According to r2SCAN meta-GGA, a Zn atom (bonded to 4 O at 1.91 to 2.21 Å) in a-InGaZnO (In:Ga:Zn = 2:1:1) (undefected host, quenched structure no. 5) (remark: such values missed their lab check; a learned potential made the glass) has a QCC C_Q for Zn-67 of 30.2 MHz and a ηQ of 0.10.

According to HSE06 on r²SCAN geometries, a Zn atom (bonded to 4 O; to 5 O without the defect; 1.98 Å from the defect) at an O vacancy (charge +2; the missing O was bonded to 1 In and 3 Zn; nearest metals Zn at 2.0 Å, Zn at 2.3 Å, In at 2.6 Å, Zn at 2.7 Å and Zn at 3.3 Å) in amorphous indium zinc oxide with an atomic In:Zn ratio of 1:3 (remark: such values missed their lab check; a learned potential made the glass) has a QCC C_Q for Zn-67 of 22.4 MHz.

According to HSE06 on r²SCAN geometries, a Zn atom (neighbours O at 1.94, 1.98, 1.99 and 2.44 Å; H at 1.78 Å; nearest metal Ga at 2.92 Å; 1.78 Å from the defect) at an O vacancy holding two H (charge 0; as two H on metals; the missing O was bonded to 2 In and 1 Zn; nearest metals In at 2.1 Å, In at 2.5 Å, Zn at 2.5 Å, Zn at 2.6 Å and Zn at 3.7 Å) in amorphous InGaZnO4 with a low mass density of 4.75 g cm⁻³ (remark: such values missed their lab check; a learned potential made the glass) has a QCC C_Q for Zn-67 of 14.4 MHz and a ηQ of 0.81.

According to LAK on r²SCAN geometries, a Zn atom (bonded to 4 O; 2.62 Å from the defect) at interstitial H (charge -1; as H on metal; nearest metals In at 1.8 Å, Ga at 2.4 Å, Zn at 2.6 Å, Zn at 2.7 Å and Ga at 3.3 Å) in amorphous In-Ga-Zn oxide (In:Ga:Zn = 1:1:4) (remark: such values missed their lab check; a learned potential made the glass; usually not the lowest form at this charge) has a QCC C_Q for Zn-67 of 17.4 MHz.